Task: estimate the HSE06 + Boltzmann transport with a constant relaxation time result for Heusler AlNi$_{2}$Ta (structure optimized with r2SCAN) (remark: the same calculation in r2SCAN missed its lab check on Hall coefficients for a constant mean free path; the lattice has imaginary phonons at 295 K in one or more functionals).
Answer: ordinary Hall effect (OHE) coefficient at 295 K (weak field, negative for electrons) 1.78 ×10⁻¹⁰ m³/C

Q: What does HSE06 + Boltzmann transport with a constant mean free path give for hexagonal As$_{7}$Ni$_{12}$Y$_{2}$ (P$\bar{6}$) (structure optimized with r2SCAN) (remark: the same calculation in r2SCAN missed its lab check; so anisotropic that a polycrystal's value can lie far from the mean)?
A: The initial slope dρ_H/dB of the ordinary Hall resistivity for B ∥ a at 295 K (negative if electron-like) is 6.34 ×10⁻¹⁰ m³/C, the low-field ordinary Hall coefficient R$_{H}$ at 295 K for B ∥ c is 7.29 ×10⁻¹⁰ m³/C and the ordinary Hall coefficient R$_{0}$ in the weak-field limit at 295 K, averaged over directions (negative for electron-like carriers) is 6.66 ×10⁻¹⁰ m³/C.

Task: estimate the PBEsol + Boltzmann transport with a constant mean free path result for cubic Ag$_{2}$AlLi (Fm$\bar{3}$m) (structure optimized with r2SCAN) (remark: the same calculation in r2SCAN missed its lab check).
Answer: ordinary Hall effect (OHE) coefficient at 295 K (weak field, negative for electrons) 0.596 ×10⁻¹⁰ m³/C

Q: What does LAK + Boltzmann transport with a constant mean free path give for hexagonal ILa$_{2}$Ni$_{2}$ (P$\bar{6}$m2) (structure optimized with r2SCAN) (remark: the same calculation in r2SCAN missed its lab check; without dispersion, so weakly bound layers or chains may lie too far apart; the mean Hall coefficient's sign depends on the scattering that is assumed; so anisotropic that a polycrystal's value can lie far from the mean)?
A: The initial slope dρ_H/dB of the ordinary Hall resistivity for B ∥ a at 295 K (negative if electron-like) is -4.25 ×10⁻¹⁰ m³/C, the low-field ordinary Hall coefficient R$_{H}$ at 295 K for B ∥ c is 6.76 ×10⁻¹⁰ m³/C and the ordinary Hall coefficient R$_{0}$ in the weak-field limit at 295 K, averaged over directions (negative for electron-like carriers) is -0.579 ×10⁻¹⁰ m³/C.